{"compound": "bare monoclinic HfO2(001)", "system": "Si atom (in C6H16NSi; bonded to 2 H and N, and to O of the surface) of reacted SiH3(NiPr2) (split into C6H16NSi (on Hf and O) and H (on Hf)), coverage 0.95 per nm²", "method": "r2SCAN+rVV10", "remark": "the surface is metastable, as it has a lower form; other products may be lower", "shortest Si-H bond distance [angstrom]": 1.48, "longest Si–H bond [angstrom]": 1.52, "silicon–nitrogen bond length [angstrom]": 1.68, "distance from adsorbate Si to the bonded surface O atom [angstrom]": 1.65, "height relative to the topmost heavy atom of the surface before adsorption [angstrom]": 1.2}